Simulation summary

Within r2SCAN+rVV10, glassy Si–Al–B–O–N (27.9 at.% Si, 7.1 at.% Al, 2.2 at.% B, 49 at.% O and 13.8 at.% N) (remark: a learned potential made the glass) is found to have a density (d) of 2.494 g/cc, a Young's modulus E of 102 GPa, a ⟨CN_cation⟩ of 3.92, an average bond distance of 1.667 angstrom and an energy of formation ΔEf of -2.46 eV/atom.
Within a learned potential, glassy GeSiSe (atomic ratio Ge:Si:Se = 38:19:43) is found to have a mass per unit volume of 4.096 g/cc, a total atom concentration of 36.88 atoms/nm³ and a ⟨CN⟩ of 3.138.
glassy Si–Al–O–N (35.2 at.% Si, 3.9 at.% Al, 29.8 at.% O and 31 at.% N) was studied in r2SCAN+rVV10 (remark: a learned potential made the glass), where its density (d) equals 2.773 g/cc, its Young's modulus E equals 167 GPa, its ⟨CN_cation⟩ equals 4.01, its average bond distance equals 1.706 angstrom and its energy of formation ΔEf equals -1.91 eV/atom.
Within r2SCAN+rVV10, amorphous La44Al25Hf23Sc8 oxide (remark: a learned potential made the glass) is found to have a density (d) of 6.162 g/cc, a Young's modulus E of 98.3 GPa, a ⟨CN_cation⟩ of 5.92, an average bond distance of 2.245 angstrom and an energy of formation ΔEf of -3.63 eV/atom.